First-principles data

According to binary-encounter-Bethe (BEB) theory on G0W0 levels//ωB97X-D3(BJ), gaseous GeH3(OSiMe3) (name: (trimethylsiloxy)germane) (remark: this method missed its lab check) has a peak total electron-impact ionization cross section of 19.0 Å². At the r²SCAN level, an O atom (bonded to 2 In and 1 Zn; 3.14 Å from the defect) at an O vacancy with one H 4.1 Å away (charge +1; as H on metal; the missing O was bonded to 2 Ga and 1 Zn; the metals nearest to the vacant site are Zn at 2.0 Å, Ga at 2.5 Å, Ga at 3.3 Å, In at 3.6 Å and In at 3.7 Å) in low-density amorphous InGaZnO₄ (4.75 g/cm³) (remark: such values missed their lab check; a learned potential made the glass; includes a lasting rearrangement of the glass) shows a quadrupole coupling C_Q of ¹⁷O of 6.03 MHz and a field-gradient asymmetry η of 0.60. At the PBEsol on HSE06 geometries level, N on O's site next to Zn on In's site in bixbyite In2O3 (Ia-3) (charge -1, spin 1/2, on the In site with 6 O at a mean 2.19 Å, about C1 symmetry, nucleus: Zn with 5 O at 2.01 to 2.22 Å, part of the defect, 2.63 Å from the atom with the most spin) (remark: the sign means little, as η is near 1) shows a quadrupole coupling eQVzz/h of ⁶⁷Zn of 10.6 MHz. At the PBEsol on HSE06 geometries level, a Ta substitutional on Ga in zinc-blende GaP (charge 0, spin 1, about Td symmetry, nucleus: P with 4 Ga at 2.35 to 2.36 Å, 5.96 Å from the atom with the most spin, mean of 12 alike) (remark: the isotropic part lacks core polarization; in a test radical the isotropic part was over 25% off the all-electron value) shows an isotropic ³¹P hyperfine coupling a of 6.90 MHz and an axial ³¹P hyperfine coupling b (A∥ = a + 2b) of 0.84 MHz.